- Y4PS2 (C2/m): r2SCAN meta-GGA volume-normalised absorption cross-section of a small spherical particle in water over 400–700 nm 22 μm²/μm³, volume-normalised absorption cross-section of a small spherical particle in water over 700–1350 nm 9.9 μm²/μm³
- BaY₂Zn₆ (P6/mmm): r2SCAN meta-GGA volume-normalised absorption cross-section of a small spherical particle in water over 400–700 nm 27 μm²/μm³, volume-normalised absorption cross-section of a small spherical particle in water over 700–1350 nm 5.1 μm²/μm³
- La₂InBi₅ (Cmmm): r2SCAN+rVV10 volume-normalised absorption cross-section of a small spherical particle in water over 400–700 nm 14 μm²/μm³, volume-normalised absorption cross-section of a small spherical particle in water over 700–1350 nm 3.8 μm²/μm³
- Ba₄CuSb₃O₁₂ (Im-3m): r2SCAN meta-GGA volume-normalised absorption cross-section of a small spherical particle in water over 400–700 nm 5.4 μm²/μm³, volume-normalised absorption cross-section of a small spherical particle in water over 700–1350 nm 5.2 μm²/μm³